DFT results

Within r2SCAN+rVV10, the reaction H2O(g) → OH* + H* (dissociative adsorption; OH goes to the In atom and H to the P atom) at two top atoms that surface each other across a trough (bare In and bare P) on clean InP(110) (1.47 nm² cell) (remark: its k-points omit Γ, so the gap may be too wide) is found to have an energy of the slab's highest occupied state with respect to vacuum prior to reaction of -5.61 eV and a vacuum-referenced LUMO level of the slab prior to the reaction of -3.66 eV.
Within ωB97M-V without VV10//ωB97X-D3(BJ), gaseous SnF(OH) (name: fluoro(hydroxo)tin) is found to have a permanent electric dipole moment of 1.94 D.
Within HSE06 (partly with r2SCAN force constants) + T-matrix and Boltzmann transport, the B interstitial (B_i) in carbon (No. 227) (charge state -1, free-carrier scattering neglected) (remark: the same calculation in r2SCAN missed its lab check on dopants that give free carriers; from a small supercell, whose images affect the defect strongly) is found to have a concentration of defects at which the phonon thermal conductivity at 300 K falls by 10% of 2.3e+18 per cm³ and a concentration of defects at which the phonon thermal conductivity at 300 K falls by 50% of 3.6e+19 per cm³.
Within PBE0-D3(BJ)//ωB97X-D3(BJ), the gas-phase dissociative ionization e⁻ + SiMe3(CF3) → SiMe2(CF3) + CH3⁺ + 2 e⁻ (remark: not checked against measurements) is found to have a reaction threshold energy from thermochemistry at 0 K of 13.85 eV.
Within r2SCAN+rVV10, wurtzite AlN with 16.7% Mg and 8.33% Ta on the cation sublattice ((0001) film, ε_xx = ε_yy = -1%, single SQS cell (Al36Mg8Ta4N48), single ferroelectric domain) is found to have a frozen-ion piezoelectric stress coefficient e33 of -0.50 C/m2, an internal-strain term of e33 of 2.08 C/m2 and an elastic constant C33 without internal-strain relaxation of 445 GPa.
Within RPBE on rescaled r2SCAN geometries, a free-standing (110) slab, 0.68 nm thick, of iridium (No. 225) (thickness: 5 atomic layers, top-side adsorbate: ordered H at 9.5 atoms/nm², temperature: 300 K, transport direction: [1-10]) (remark: not checked against measurements; functionals differ widely on its moments) is found to have a ballistic conductance per unit width of 14.8 G₀/nm, a conductance per unit cross-section in the ballistic limit of 1.66 ×10¹⁵ S/m², a ballistic conductance per unit area relative to bulk of 0.835, an electrical conductivity normalized to the bulk value for the same constant relaxation time of 0.499 and a ballistic conductance normalised by that of the bare film for the same transport direction of 1.01.
the gas-phase reaction BH3(SMe2) → BH3 + Me2S was studied in ωB97M-V//PBE0-D3(BJ) (remark: this method missed its lab check), where its BDE at 298 K equals 107.7 kJ mol⁻¹, its Gibbs free energy change of the reaction at 298 K and 1 bar equals 65 kJ mol⁻¹, its Gibbs free energy change of the reaction at 500 K and 1 bar equals 36 kJ mol⁻¹ and its Gibbs free energy change of the reaction at 700 K and 1 bar equals 8 kJ mol⁻¹.
MoO2Cl2 adsorbed on a full inhibitor layer of benzenethiol (bound by PhSH + OH* → C6H5S* + H2O; 2.7 per nm²), less one molecule per cell, on amorphous Al2O3 with 7.2 OH per 100 Å² of surface (in-plane cell area 1.11 nm², pressure of the gas 10 Pa) was studied in transition-state theory on rev-vdW-DF2//r2SCAN+rVV10 (remark: not checked against measurements; one patch of a glass that a learned potential made; the slab has a lower form; with estimated vibrations), where its lg θ_eq for molecular adsorption at 400 °C, with no reactions considered equals -5.3.
Within PBEsol on rescaled r2SCAN geometries, a free-standing (110) slab, 1.05 nm thick, of ruthenium aluminide (No. 221) (5 atomic layers thick, top surface covered by an ordered chlorine overlayer at 7.9 atoms nm⁻²) (remark: functionals differ widely on its moments) is found to have a N(E_F) per atom of the conductor of 0.998 states/(eV atom).
one K atom on free-standing monolayer 1T-HfS2 with one S vacancy in the upper face was studied in rev-vdW-DF2 on r2SCAN+rVV10 geometries (remark: the same calculation in r2SCAN+rVV10 missed its lab check; a site away from the opening is lower), where its E_sheet + E_free atom − E_sheet+atom at the most stable site equals 2.32 eV and its energy relative to an adatom on the pristine sheet at its deepest site equals 0.33 eV.
Within LAK on r2SCAN geometries, an O atom (bonded to 1 In, 1 Ga and 2 Zn; 2.75 Å from the defect) at an O vacancy holding one H (charge +1; as H on metal; the missing O was bonded to 1 In, 1 Ga and 2 Zn; nearest metals Zn at 1.8 Å, In at 2.2 Å, Zn at 2.3 Å, Zn at 3.0 Å and Ga at 3.1 Å) in amorphous InGaZnO4 quenched at 3 K/ps (remark: such values missed their lab check; a learned potential made the glass) is found to have a C_Q(¹⁷O) of -1.91 MHz.
5L-WSe2 in the AbA/BcB/AbA/BaB/AbA stacking configuration (stacking listed bottom to top, anions in uppercase) was studied in HSE06-D3(BJ) on r2SCAN+rVV10 geometries (remark: not checked against measurements), where its potential step ΔV (upper minus lower vacuum) equals 0.6 mV and its out-of-plane 2D polarization (positive upward) equals 0.005 pC/m.
atomic F adsorbed on bare α-MoO3(010) (coverage 0.77 per nm²) was studied in ωB97M-V//r2SCAN+rVV10 (remark: not checked against measurements), where its adsorption energy, defined as E(adsorbate/surface) − E(surface) − E(free adsorbate) equals -0.42 eV and its adsorption energy per half F2 molecule consumed, free F2 as reference equals 0.40 eV.
Within HSE06, intermetallic RbAu4In2 (No. 140) (at the r2SCAN equilibrium geometry) is found to have an average carrier speed at the Fermi level of 9.77 ×10⁵ m/s.
Within harmonic transition-state theory on rev-vdW-DF2, the H-transfer step from adsorbed CH3NHCH to the Ni(111) surface, CH3NHCH* → CH3NHC* + H* (remark: this method missed its lab check on barriers) is found to have a log10 of the rate constant of the forward reaction in s⁻¹ at 200 °C of 13.0, a log10 of the rate constant of the forward reaction in s⁻¹ at 300 °C of 13.1, a log10 of the rate constant of the forward reaction in s⁻¹ at 400 °C of 13.1 and a log10 of the reverse rate constant in s⁻¹ at 300 °C, per site at unit coverages of 4.9.
Within rev-vdW-DF2, TiI2* → TiI* + I* on the Si/Ti-terminated C54-TiSi2(131) surface (lattice parameters a < b < c) (remark: this method missed its lab check) is found to have an activation barrier relative to the adsorbed reactant of 0.76 eV.
SiHI2_ads → SiHI_ads + I_ads on silicon-terminated tetragonal MoSi2(112) was studied in optB88-vdW//rev-vdW-DF2 (remark: not checked against measurements), where its reaction energy relative to isolated adsorbed species, without coadsorbate interactions equals -0.42 eV.
The H interstitial (H_i) in molybdenum mononitride (No. 62) (a further low-energy site, H surrounded by 3 Mo and 4 N, offset 1.73 Å from the closest undisplaced Mo position) was studied in r2SCAN+rVV10 on rescaled r2SCAN geometries (remark: not checked against measurements), where its energy above the r2SCAN ground-state configuration (H coordinated by 3 Mo and 4 N, ZPE not included) equals 0.07 eV.
Within rev-vdW-DF2//r2SCAN+rVV10, methanesulfonic acid adsorbed on amorphous SiO2 with 4.1 OH per 100 Å² of surface (1.45 nm² periodic slab model) (remark: not checked against measurements; one patch of a glass that a learned potential made; the slab has a lower form) is found to have a molecular ΔE_ads (negative for binding) of -1.16 eV.
the first intermediate in the aqueous cleavage of the Sn-O bond of Sn(OH)3-OZn(OH)(H2O)2 (a cluster model of an oxide of In, Ga, Zn or Sn, such as IGZO or ITO) by HF2⁻ (3 further explicit waters, etchant at 1 mol/L, a path on which the metal first binds the new group; at this point: with the bond whole and a new group other than water on the metal) was studied in B3LYP-D4/C-PCM, where its d(Sn–O) for the bond to the leaving group equals 2.162 Å, its length of the new Sn-F bond equals 2.041 Å and its angle between the newly bound group and the leaving group at the reaction center equals 87 deg.
Within ωB97M-V//ωB97X-D3(BJ), the gas-phase dissociation WCpH → WH + Cp (remark: not checked against measurements) is found to have a bond dissociation energy at 0 K of 4.13 eV.
thermal ALD of Mo on Mo(110) using MoO2(acac)2 followed by H2 (doses: 10 Pa for 2 s then 100 Pa for 10 s, with 5 s purges, acac: acetylacetonate) was studied in a mean-field microkinetic model on rev-vdW-DF2 (worse than guessing on published processes) (remark: this model missed its lab check; the model has no sink for the precursor's carbon, so any that stays limits growth; no growth of Mo, with solid MoC favoured; that may be false, as this functional puts deposition too far uphill), where its net Mo atom uptake per ALD cycle at 200 °C equals 0.00 atoms/nm² and its net Mo atom uptake per ALD cycle at 300 °C equals 0.00 atoms/nm².
the vanadium boride V3B4 (No. 71) was studied in r2SCAN+rVV10//rev-vdW-DF2 (remark: not checked against measurements), where its enthalpy of formation equals -0.89 eV per atom. When it is measured, the formation enthalpy is -486.6 kJ/mol, or -0.72047 eV/atom (298 K).
Within r2SCAN+rVV10, one Co atom on a free-standing octahedral (1T) SnS2 monolayer missing one S atom from its upper face (adsorbed from above, 47-atom sheet supercell) is found to have an ε_HOMO relative to E_vac on the atom's side of -6.03 eV and an energy of the lowest unoccupied state referenced to the atom-side vacuum level of -5.18 eV.
Within r2SCAN, a Zn atom (neighbours O at 1.89, 1.91, 1.94 and 2.01 Å; nearest metal Ga at 2.86 Å; 3.48 Å from the defect) at an O vacancy (charge +2; the missing O was bonded to 1 In and 3 Zn; nearest metals Zn at 1.8 Å, Zn at 2.7 Å, In at 3.1 Å, Zn at 3.5 Å and Ga at 3.6 Å) in non-crystalline In–Ga–Zn oxide with [In]:[Ga]:[Zn] = 2:1:2 (remark: such values missed their lab check; a learned potential made the glass; includes a lasting rearrangement of the glass) is found to have a ⁶⁷Zn NQCC (C_Q) of 20.2 MHz and an electric field gradient asymmetry parameter of 0.27.
Within LDA, rutile-phase TiO2 containing 2 Ga in place of Ti and 1 vacant O site per 8 formula units (lowest-energy configuration found, (110) film under 0% biaxial strain, space group Cm, ideal rutile axes with a ≤ b) (remark: the same calculation in PBEsol on the r2SCAN+rVV10 structure missed its lab check; for one orientation of the dopants) is found to have an optical dielectric constant ε_opt (E ∥ a) of 6.14, an ion-clamped dielectric constant along b of 6.14 and an optical dielectric constant along the c axis of 7.02.
Within rev-vdW-DF2, Co(CH2CHCH2)(CO)* on Al/Co-terminated CoAl(110) is found to have a minimum adsorbate–surface Co–Al distance of 2.24 Å, a minimum Co(ads)-Co(surf) bond distance of 2.55 Å, a minimum adsorbate–surface C–Co distance of 1.88 Å, a minimum adsorbate–surface C–Al distance of 2.29 Å, a longest Co-C bond length in the adsorbate of 2.05 Å and a d_Co–H of the adsorbed species of 1.67 Å.
the gas-phase dissociative ionization e⁻ + Ti(MeCp)F3 → TiF3 + MeCp⁺ + 2 e⁻ was studied in B2GP-PLYP-D3(BJ)//ωB97X-D3(BJ) (remark: not checked against measurements; a ground state's spin is unsure), where its reaction threshold energy from thermochemistry at 0 K equals 11.19 eV.
Within HSE06, interstitial H near the interface of Al2O3 on GaN(0001) (0.8 Å into the GaN from interface 2, the N face, (000-1), of GaN against Al2O3, bonded to 1 N at charge +1, bonded to 3 Al at charge -1, Fermi level at the VBM of GaN, against H2 molecules) (remark: one site in one model; not checked against measurements) is found to have an E_f (q = +1) of -1.98 eV.
Within r2SCAN on r2SCAN+rVV10 geometries, an unsupported 8-cation-layer Hf0.5Zr0.5O2 (110) slab cleaved from the monoclinic P21/c phase (alternate-plane Hf/Zr ordering, 1×2 lateral supercell, bare surfaces) (remark: not checked against measurements) is found to have a surface energy γ (mean of both faces) of 1.57 J/m2, a total energy relative to the bulk m-phase (P21/c) of 469.4 meV per cation, a polymorph energy of the bulk from which the slab was cut, measured from the monoclinic (P21/c) bulk of 0.3 meV per cation and an abs(E_vac(top face) − E_vac(bottom face)) of 0.04 eV.
the elementary step SiCl2CH3* + * → CH3* + SiCl2* on Si-terminated TaSi2(10-12) was studied in harmonic transition-state theory on r2SCAN+rVV10//rev-vdW-DF2 (remark: the same calculation in rev-vdW-DF2 missed its lab check on barriers), where its log10 of the rate constant of the forward reaction in s⁻¹ at 200 °C equals 4.5, its log10 of the rate constant of the forward reaction in s⁻¹ at 300 °C equals 5.9, its log10 of the rate constant of the forward reaction in s⁻¹ at 400 °C equals 6.8 and its log10 of the reverse rate constant in s⁻¹ at 300 °C, per site at unit coverages equals 5.9.
an adatom of H on free-standing monolayer MoS2 (2H) under 2% biaxial tension was studied in HSE06 (remark: not checked against measurements), where its formation enthalpy of the neutral defect with respect to H2(g) equals 1.49 eV.